{"compound": "α-quartz SiO₂", "space_group": "P3₂21", "system": "complex of Si-site Sn and an O-site vacancy, charge -1, spin 1/2, about C1 symmetry, nucleus: O with 1 Si at 1.57 Å and 1 Sn at 2.04 Å, 2.04 Å from the atom with the most spin", "method": "r²SCAN on HSE06 geometries", "remark": "in a test radical the isotropic part was over 25% off the all-electron value", "isotropic hyperfine interaction with the oxygen-17 nucleus [MHz]": -121, "uniaxial hyperfine constant b of the oxygen-17 nucleus (A∥ = a + 2b) [MHz]": -14.1}
{"compound": "monoclinic HfO2", "space_group": "P21/c", "system": "La on Hf's site, charge +1, spin 1, about C1 symmetry, nucleus: O with 3 Hf at 2.08 to 2.25 Å and 1 O at 2.29 Å, 2.29 Å from the atom with the most spin", "method": "PBEsol on HSE06 geometries", "remark": "a lower, rearranged state exists", "isotropic hyperfine interaction with the oxygen-17 nucleus [MHz]": -14.7, "uniaxial hyperfine constant b of the oxygen-17 nucleus (A∥ = a + 2b) [MHz]": -27.3, "¹⁷O quadrupole coupling constant [MHz]": -5.32, "site spin magnetisation (Voronoi-cell integration) [electrons]": 0.355}
{"compound": "baddeleyite (ZrO₂)", "system": "complex of O-site N and a H interstitial defect, charge -1, spin 1/2, on the O site with 3 Zr at a mean 2.09 Å, about C1 symmetry, nucleus: O with 4 Zr at 2.14 to 2.28 Å, 2.21 Å from the atom with the most spin", "method": "r²SCAN on HSE06 geometries", "remark": "this charge is never the stable one; in a test radical the isotropic part was over 25% off the all-electron value", "isotropic hyperfine interaction with the oxygen-17 nucleus [MHz]": -2.01, "uniaxial hyperfine constant b of the oxygen-17 nucleus (A∥ = a + 2b) [MHz]": -4.87}
{"compound": "magnesium oxide (MgO)", "system": "complex of a Mg-site vacancy and an O-site vacancy, charge -1, spin 1/2, about C4v symmetry, nucleus: O with 6 Mg at 2.09 to 2.11 Å, 6.33 Å from the atom with the most spin, mean of 4 alike", "method": "DD-PBE0 on HSE06 geometries", "isotropic hyperfine interaction with the oxygen-17 nucleus [MHz]": -1.14, "uniaxial hyperfine constant b of the oxygen-17 nucleus (A∥ = a + 2b) [MHz]": -0.12, "¹⁷O quadrupole coupling constant [MHz]": 0.10, "site spin magnetisation (Voronoi-cell integration) [electrons]": 0.001}
{"compound": "alpha-Al₂O₃", "space_group": "R-3c", "system": "complex of a H interstitial defect and a H interstitial defect, charge +1, spin 1/2, about C1 symmetry, nucleus: O with 1 H at 1.06 Å and 4 Al at 1.91 to 2.15 Å, 2.14 Å from the atom with the most spin", "method": "r²SCAN on HSE06 geometries", "remark": "this charge is never the stable one; in a test radical the isotropic part was over 25% off the all-electron value", "isotropic hyperfine interaction with the oxygen-17 nucleus [MHz]": -52.4, "uniaxial hyperfine constant b of the oxygen-17 nucleus (A∥ = a + 2b) [MHz]": -18.6}
{"compound": "zinc oxide (ZnO)", "system": "Zn-site Ni, charge +1, spin 3/2, about C3v symmetry, nucleus: O with 1 Ni at 1.87 Å and 3 Zn at 2.03 Å, 1.87 Å from the atom with the most spin, mean of 4 alike", "method": "HSE06", "isotropic hyperfine interaction with the oxygen-17 nucleus [MHz]": -18.9, "uniaxial hyperfine constant b of the oxygen-17 nucleus (A∥ = a + 2b) [MHz]": -7.21, "¹⁷O quadrupole coupling constant [MHz]": -2.44, "η_EFG": 0.12, "site spin magnetisation (Voronoi-cell integration) [electrons]": 0.199, "spin-up minus spin-down s occupation in the atom's PAW sphere [electrons]": 0.008}
{"compound": "InGaZnO4", "space_group": "P2/m", "system": "Sn on Ga's site next to interstitial F, Ga and Zn ordered in rows, charge +1, spin 1/2, about Cs symmetry, nucleus: O with 1 Ga at 1.90 Å and 2 Zn at 1.99 Å, 2.22 Å from the atom with the most spin", "method": "DD-PBE0 on HSE06 geometries", "isotropic hyperfine interaction with the oxygen-17 nucleus [MHz]": -65.0, "uniaxial hyperfine constant b of the oxygen-17 nucleus (A∥ = a + 2b) [MHz]": -72.0, "¹⁷O quadrupole coupling constant [MHz]": -5.74, "site spin magnetisation (Voronoi-cell integration) [electrons]": 0.434}
{"compound": "hafnium zirconium oxide (HfZrO₄)", "space_group": "Pc", "system": "O-site C, polar orthorhombic phase, Hf and Zr in alternate (001) planes, charge -1, spin 1/2, on the O site with 2 Hf and 2 Zr at a mean 2.19 Å, about C1 symmetry, nucleus: O with 2 Zr at 2.13 to 2.25 Å and 2 Hf at 2.15 to 2.27 Å, 2.53 Å from the atom with the most spin", "method": "HSE06", "remark": "this charge is never the stable one", "isotropic hyperfine interaction with the oxygen-17 nucleus [MHz]": -33.3, "uniaxial hyperfine constant b of the oxygen-17 nucleus (A∥ = a + 2b) [MHz]": -10.3, "¹⁷O quadrupole coupling constant [MHz]": -1.19, "η_EFG": 0.86, "site spin magnetisation (Voronoi-cell integration) [electrons]": 0.066, "spin-up minus spin-down s occupation in the atom's PAW sphere [electrons]": 0.004}
{"compound": "sinoite (Si₂N₂O)", "system": "O on the N site, charge 0, spin 1/2, about C1 symmetry, nucleus: O with 2 Si at 1.63 Å, part of the defect, 2.9 Å from the atom with the most spin", "method": "HSE06", "remark": "this charge is never the stable one", "isotropic hyperfine interaction with the oxygen-17 nucleus [MHz]": 0.07, "uniaxial hyperfine constant b of the oxygen-17 nucleus (A∥ = a + 2b) [MHz]": -0.16, "¹⁷O quadrupole coupling constant [MHz]": -5.19, "η_EFG": 0.35, "site spin magnetisation (Voronoi-cell integration) [electrons]": 0.000}
{"compound": "HfSiO₄", "space_group": "I4₁/amd", "system": "Si on the Hf site, charge +2, spin 1, about C1 symmetry, nucleus: O with 1 Si at 1.67 Å and 1 Hf at 2.15 Å, 2.85 Å from the atom with the most spin", "method": "DD-PBE0 on HSE06 geometries", "remark": "a lower, rearranged state exists", "isotropic hyperfine interaction with the oxygen-17 nucleus [MHz]": -25.1, "uniaxial hyperfine constant b of the oxygen-17 nucleus (A∥ = a + 2b) [MHz]": -59.0, "¹⁷O quadrupole coupling constant [MHz]": -12.9, "site spin magnetisation (Voronoi-cell integration) [electrons]": 0.764}
{"compound": "β-Ga2O3", "space_group": "C2/m", "system": "Co on Ga's site, charge +1, spin 1/2, on the Ga site with 6 O at a mean 2.00 Å, about Cs symmetry, nucleus: O with 1 Co at 1.90 Å and 3 Ga at 1.90 to 2.13 Å, 1.9 Å from the atom with the most spin", "method": "DD-PBE0 on HSE06 geometries", "isotropic hyperfine interaction with the oxygen-17 nucleus [MHz]": 1.32, "uniaxial hyperfine constant b of the oxygen-17 nucleus (A∥ = a + 2b) [MHz]": 8.17, "¹⁷O quadrupole coupling constant [MHz]": -4.49, "site spin magnetisation (Voronoi-cell integration) [electrons]": -0.036}
{"compound": "cubic Y2O3", "space_group": "Ia-3", "system": "vacancy of O, charge -1, spin 1/2, about C1 symmetry, nucleus: O with 4 Y at 2.24 to 2.30 Å, 4.32 Å from the atom with the most spin", "method": "HSE06", "isotropic hyperfine interaction with the oxygen-17 nucleus [MHz]": -9.61, "uniaxial hyperfine constant b of the oxygen-17 nucleus (A∥ = a + 2b) [MHz]": -1.79, "¹⁷O quadrupole coupling constant [MHz]": -0.83, "η_EFG": 0.70, "site spin magnetisation (Voronoi-cell integration) [electrons]": 0.036, "spin-up minus spin-down s occupation in the atom's PAW sphere [electrons]": 0.001}